Calculated properties

| compound | space group | system | theory | remark | result |
|---|---|---|---|---|---|
| amorphous indium gallium oxide with an atomic In:Ga ratio of 3:1 | - | O atom (neighbours Ga at 1.83 Å (which has 4 O), Ga at 1.87 Å (4 O), In at 2.27 Å (6 O); 2.13 Å from the defect) at an O vacancy (charge +2; the missing O was bonded to 1 In and 2 Ga; nearest metals Ga at 2.0 Å, Ga at 2.1 Å, In at 2.2 Å, Ga at 3.2 Å and In at 3.2 Å) | r²SCAN ΔSCF | not checked against measurements; a learned potential made the glass; without the cell's charged background, about 0.2 eV higher per unit of positive charge | EB(O 1s) − ⟨EB(O 1s, defect-free film)⟩ 0.93 eV |
| single gas-phase pair of neutral Pd and La atoms | - | lowest electronic state found | scalar-relativistic r²SCAN | - | excitation energy from the lowest to the next electron configuration found at 1 Å 0.09 eV; excitation energy from the lowest to the next electron configuration found at 1.1 Å 0.42 eV; excitation energy from the lowest to the next electron configuration found at 1.2 Å 0.52 eV; excitation energy from the lowest to the next electron configuration found at 1.3 Å 0.49 eV; excitation energy from the lowest to the next electron configuration found at 1.4 Å 0.40 eV; excitation energy from the lowest to the next electron configuration found at 1.5 Å 0.28 eV |
| gaseous AlEt3 | - | name: triethylaluminium | B2GP-PLYP-D3(BJ)//ωB97X-D3(BJ) | - | vertical IP 8.95 eV; adiabatic IP 8.16 eV |
| aqueous [Cd(C6H5O7)(H2O)5]⁻ | - | capped trigonal prismatic, singlet, ligand bound by 1 alcohol OH and 1 carboxyl O, protonated at coordinated alcohol O; ligand, in any protonation state: citrate | B3LYP-D4/C-PCM with 12 explicit outer waters | - | average Cd–O(carboxyl) bond length 2.262 Å; mean bond length from Cd to the ligand's alcohol OH 2.564 Å; mean cadmium–oxygen distance for inner-sphere water ligands 2.403 Å; H-bond count with outer waters (solute as donor) 7; number of hydrogen bonds accepted from outer-sphere water molecules 11 |
| amorphous indium zinc oxide with an atomic In:Zn ratio of 1:1 | - | O atom (bonded to 4 In; 2.80 Å from the defect) at interstitial H (charge -1; as H on metal; nearest metals Zn at 1.8 Å, In at 1.9 Å, Zn at 2.0 Å, Zn at 3.0 Å and In at 3.1 Å) | r2SCAN | such values missed their lab check; a learned potential made the glass; it may ionize in a larger cell; usually not the lowest form at this charge | oxygen-17 quadrupolar coupling C_Q -2.11 MHz; electric-field-gradient (EFG) asymmetry η 0.56 |
| gas-phase protolysis Pt(MeCp)(CH3)3 + CH3CH(CH3)OH → Pt(CH3CH(CH3)O)(MeCp)(CH3)2 + CH4 | - | - | transition-state theory with Eckart tunneling on PW6B95-D3(BJ)//ωB97X-D3(BJ) | the same calculation in ωB97M-V missed its lab check on rates | log10 of the high-pressure-limit rate constant (cm³ molecule⁻¹ s⁻¹) at 100 °C -41.5; log10 of the high-pressure-limit rate constant (cm³ molecule⁻¹ s⁻¹) at 200 °C -36.3; log10 of the high-pressure-limit rate constant (cm³ molecule⁻¹ s⁻¹) at 300 °C -32.8; log10 of the high-pressure-limit rate constant (cm³ molecule⁻¹ s⁻¹) at 400 °C -30.3 |
| the gas-phase reaction Ti(vinyl)4 → Ti(vinyl)3 + vinyl | - | - | a collision-limit estimate on PBE0-D3(BJ) | not checked against measurements | log10 of an upper bound on the high-pressure rate constant in s⁻¹ at 200 °C -8.9; log10 of an upper bound on the high-pressure rate constant in s⁻¹ at 300 °C -4.1; log10 of an upper bound on the high-pressure rate constant in s⁻¹ at 400 °C -0.7 |
| gas-phase reaction Al(Me-amd)(CH3)2 → Al(Me-amd) + C2H6 | - | Me-amd: N,N'-dimethylacetamidinate | r²SCAN+rVV10//PBE0-D3(BJ) | not checked against measurements | ΔHr(T = 298 K) 199.7 kJ/mol |
| CF4 on amorphous Si3N4 (4.3 NH2 and 4.3 NH per nm²) | - | coverage 0.86 per nm², intact | ωB97M-V//r²SCAN+rVV10 | not checked against measurements; one small patch, and a learned potential made the glass; the surface is metastable, as it has a lower form | adsorption energy, defined as E(adsorbate/surface) − E(surface) − E(free adsorbate) -0.29 eV |
| polar orthorhombic (Pca21) HfO2 with Sc on 12.5% of the cation sites and compensating vacancies on 3.12% of the O sites | - | stress-free, one quasi-random Hf28Sc4O62 cell, uniform polarization reversal through the tetragonal structure | PBEsol | not checked against measurements | polarization switching barrier 55.5 meV per formula unit; energy of the switched state referenced to the as-built state, dopants staying on the same sites 23.2 meV per formula unit; spontaneous polarisation along c, taken as half the switched charge 43.9 μC cm⁻² |
| Ti adatom defect in free-standing monolayer phosphorene | - | - | dielectric-dependent range-separated hybrid r²SCAN | the same atoms are lower as another defect; such values missed their lab check | transition level ε(+/0) measured from the VBM 0.95 eV; transition level ε(+/0) measured down from the CBM 1.21 eV; ε(+1/0) vs. vacuum -4.81 eV |
| hydroxylated m-ZrO2(-111) surface (4.5 bridging OH/nm²) | - | reaction MoCp2H2 → MoH(C5H5)2* + H* (MoCp2H2 = bis(cyclopentadienyl)dihydridomolybdenum), 1.33 nm² cell, gas at 10 Pa | transition-state theory on r²SCAN+rVV10 | this method missed its lab check on sticking probabilities; includes a rearrangement of the surface; with estimated vibrations | log10(ν / s⁻¹) of the reaction out of the adsorbed state at 250 °C 12.6; base-10 logarithm of the unimolecular rate constant from the adsorbed state in s⁻¹ at 250 °C -9.8 |
| P42/nmc-phase Hf0.5Zr0.5O2 with 12.5% La and 6.25% Ce cation substitution, compensated by vacancies on 3.12% of the O sites | - | stress-free, one quasi-random Hf13Zr13La4Ce2O62 cell | HSE06 | not checked against measurements; the tetragonal cell is distorted, and is tetragonal only on average | min(apc, bpc, cpc) 5.180 Å; middle pseudocubic lattice parameter 5.182 Å; pseudocubic long-axis length 5.223 Å |
| 4H-silicon carbide | P6_3mc | Li_{Si}, 4H polytype, quasi-cubic (k) Si site, charge -3, no free-carrier scattering, averaged over directions | r²SCAN + T-matrix and Boltzmann transport | this method missed its lab check on dopants that give free carriers; the defect's scattering is probably a little low | 300 K lattice thermal conductivity at a defect density of 1E17 cm-3 428 W/(m K); phononic thermal conductivity at 300 K with 1 × 10¹⁸ defects per cubic centimeter 425 W/(m K); phonon thermal conductivity at 300 K and a defect density of 1 × 10¹⁹ cm⁻³ 399 W/(m K); phonon thermal conductivity at 300 K and a defect density of 1 × 10²⁰ cm⁻³ 279 W/(m K); phonon heat conductivity for 1 × 10²¹ defects per cubic centimeter at 300 K 121 W/(m K) |
| wurtzite AlN with Ca on 12.5% of the cation sites and Hf on 12.5% of the cation sites | - | stress-free, one quasi-random Al36Ca6Hf6N48 cell, single domain | HSE06 | not checked against measurements | piezoelectric constant e33 1.94 C/m2; piezoelectric constant e31 -0.65 C/m2; piezoelectric constant e15 -0.28 C/m2; substrate-clamped piezoelectric coefficient (e31,f) -1.60 C/m2 |
| reactant complex (RC) of the protolysis TaCl5(g) + HCOOH(g) → Ta(HCOO)Cl4(g) + HCl(g) | - | singlet | ωB97X-D3(BJ) | - | entropy change from the isolated reactants at 298 K and 1 bar -157.4 J/(mol K); total Hirshfeld charge of the reactant 1 fragment -0.20 e |